Simulation summary

* c-BN(001) covered by iron monoaluminide: r2SCAN with HSE06 band edges (remark: this method failed its lab check) n-type SBH 2.94 eV, p-type SBH 2.85 eV
* ScSi on InAs(001): r2SCAN with HSE06 band edges (remark: this method failed a lab check: a barrier's change between two contacts on one III–V crystal; this method failed a lab check: a barrier's change between two nitrides or other such compounds on Si or Ge) n-type SBH -0.46 eV, p-type SBH 0.71 eV
* zinc oxide (0001) covered by Hf5Si3: r2SCAN with HSE06 band edges (remark: this method failed its lab check) n-type SBH -0.83 eV, p-type SBH 3.33 eV
* wurtzite-structured beryllium oxide (11−20) with an aluminum(111) overlayer: r2SCAN+rVV10 with HSE06 band edges n-type SBH 4.38 eV
* Ni2Si on InGaP2(110): r2SCAN with HSE06 band edges (remark: this method failed a lab check: a barrier's change between two contacts on one III–V crystal; this method failed a lab check: a barrier's change between two nitrides or other such compounds on Si or Ge) n-type SBH 0.95 eV, p-type SBH 0.79 eV
* BaO-terminated cubic perovskite-structured barium zirconate (001) with a nickel(001) overlayer: r2SCAN+rVV10 with HSE06 band edges n-type SBH 1.75 eV
* c-BN(110) covered by PtSb: r2SCAN with HSE06 band edges (remark: this method failed its lab check) n-type SBH 2.72 eV, p-type SBH 3.06 eV
* F-terminated diamond(111) covered by vanadium nitride: r2SCAN with HSE06 band edges (remark: this method failed its lab check) n-type SBH 2.50 eV, p-type SBH 2.80 eV